Q: What does DFT (PBEsol) give for MoNbN₂ (P6̄m2, no. 187) ([0001], [112̄0] shear strain component = +1.12%)?
A: The density of states within about 0.2 eV of the Fermi level is 0.440 states/eV per atom, the mean Fermi velocity is 4.038 10⁵ m/s, the energy relative to the unstrained cell is 0.415 meV/atom and the shear stress is 1.274 GPa.

Q: What does DFT (PBEsol) give for HfZr3S8 (I-42m)?
A: The computed band gap is 0.81 eV.

Q: What does r2SCAN meta-GGA give for sillimanite (Al₂SiO₅)?
A: The longest distance from Al to its first shell of neighbours is 1.950 Å.

In the lab, LaIn3 (Pm-3m) shows a Debye temperature of 170 K (AuCu3 type, calorimetric, fit to heat capacity over 7-300 K).
Q: What does DFT (PBE) give for LaIn₃ (Pm3̄m, no. 221)?
A: The longitudinal speed of sound in a polycrystal is 3.447 km/s, the transverse speed of sound in a polycrystal is 1.953 km/s and the elastic Debye temperature is 213.9 K.

Task: estimate the r2SCAN meta-GGA result for TiSiO4 (P-3m1) (at 6 GPa).
Answer: mean electron effective mass 1.27 m_e

Q: What does r2SCAN meta-GGA give for InBNSb (P3m1, no. 156) ((0001) plane strained biaxially by +1.2%)?
A: The density of states within about 0.2 eV of the Fermi level is 0.117 states/eV per atom, the energy relative to the unstrained cell is 3.339 meV/atom and the mean in-plane stress, positive in tension is 2.655 GPa.

Q: What does r2SCAN meta-GGA give for Al₂PAs (Ima2, no. 46)?
A: The static dielectric constant is 9.9.

Task: estimate the GFN1-xTB (tight binding) result for SnSi4C5 (P3m1).
Answer: lowest optical phonon at the zone centre (negative if imaginary) 88.59 cm⁻¹